PBEsol predicts that FrRbCuAgTe2 (space group C2/m) has a polycrystalline P-wave velocity of 2.920 km s⁻¹, a speed of sound (shear waves, polycrystal) of 1.658 km s⁻¹ and a Debye temperature from elastic constants of 170.3 K.